Simulation summary

## amorphous SiO2 with 4.1 OH per nm², tricarbonyl(trimethylenemethane)ruthenium adsorbed on a full inhibitor layer of (3-aminopropyl)triethoxysilane (bound by APTES + H* → SiC7H18NO2* + C2H6O; 1.4 per nm²), 1.45 nm² cell
transition-state theory on ωB97M-V//r²SCAN+rVV10 results
remark: not checked against measurements; one patch of a glass that a learned potential made; the slab has a lower form; with estimated vibrations
Arrhenius activation energy of molecular desorption (250 °C): 0.55 eV
log10 of the rate constant of molecular desorption in s⁻¹ (150 °C): 10.9
log10 of the rate constant of molecular desorption in s⁻¹ (250 °C): 12.2
log10 of the rate constant of molecular desorption in s⁻¹ (350 °C): 13.1

## amorphous Si3N4 with 4.3 NH2 and 4.3 NH per 100 Å² of surface, tricarbonyl(trimethylenemethane)ruthenium adsorbed on a full inhibitor layer of 2,2,6,6-tetramethyl-3,5-heptanedione (enol) (bound by Hthd + NH2* → C11H19O2* + NH3; 1.7 per nm²), less one molecule per cell,, 1.16 nm² cell
transition-state theory on HSE06-D3(BJ)//r²SCAN+rVV10 results
remark: not checked against measurements; one patch of a glass that a learned potential made; the reference layer relaxed to a lower form; the slab has a lower form; with estimated vibrations
Arrhenius activation energy of molecular desorption (250 °C): 0.68 eV
log10 of the rate constant of molecular desorption in s⁻¹ (150 °C): 9.5
log10 of the rate constant of molecular desorption in s⁻¹ (250 °C): 11.0
log10 of the rate constant of molecular desorption in s⁻¹ (350 °C): 12.1